Si–H bond cleavage in the silicon cluster model SiH(SiH3)F-H by HF2⁻ in aqueous solution (plus 3 explicit H2O, etchant conc. 1 M, proceeding associatively) was studied in ωB97M-V/SMD//B3LYP-D4 (remark: this method missed its lab check; no saddle was found, so a constrained structure stands in for it), where its ΔE_elec of TS1 (Si-F formation) vs. separated reactants equals -18.0 kJ mol⁻¹.
Within ωB97M-V/SMD//B3LYP-D4, the aqueous cleavage of the B-O bond of BF2-OSi(OH)3 (a cluster model of borosilicate glass) by F⁻ with NH4⁺ (3 further explicit waters, etchant at 1 mol/L, its parts already together, associative path) (remark: this method missed its lab check; no saddle was found, so a constrained structure stands in for it) is found to have an electronic energy ΔE of transition state 1 (2 hydrogen transfers and B–O bond formation) referenced to the free reactants of -55.4 kJ mol⁻¹.
HF-assisted hydrolysis of the Si–O bond in the SiO2 cluster model Si(OH)2F-OSi(OH)3 in aqueous solution (plus 3 explicit H2O, etchant conc. 1 M, proceeding associatively) was studied in ωB97M-V/SMD//B3LYP-D4 (remark: this method missed its lab check), where its electronic energy change from the isolated reactants to the first TS (silicon–oxygen bond formation and hydrogen transfer) equals -22.4 kJ mol⁻¹, its electronic energy of intermediate 1 (adduct) referenced to the infinitely separated reactants equals -38.2 kJ mol⁻¹, its relative electronic energy of TS2 (H transfer, separated reactants as zero) equals -18.1 kJ mol⁻¹, its INT2 (adduct) electronic energy relative to infinitely separated reactants equals -27.9 kJ mol⁻¹ and its electronic energy of TS3 (Si-O bond cleavage) relative to the separated reactants equals -19.7 kJ mol⁻¹.